## the gas-phase reaction Hf(CH3)2Cp2 + HOSiH2OSiH2OH → Hf(OSiH2OSiH2OH)(CH3)2Cp + CpH, second reactant: a molecular model of a pair of neighbouring silanols; surface modeled: silica
ωB97X-D3(BJ) results
Hf-C distance (reacting bond in the first reactant): 2.50 Å
Hf-C Mayer bond order (reacting bond in the first reactant): 1.67
Hirshfeld charge on the Hf in the first reactant: 0.53 e
H-O distance (reacting bond in the second reactant): 0.97 Å
H-O Mayer bond order (reacting bond in the second reactant): 0.93